formula	symmetry	functional	interband ε2 at 3 eV	interband ε2 at 5 eV
Ba4Cu3O9Sc	Pm-3n, #223	r²SCAN	1.1	1.9